DFT results

r²SCAN gives Na2BiSbO6 (R3) (-0.5% biaxial strain in the (0001) plane) an atomic volume of 13.5 A^3/atom.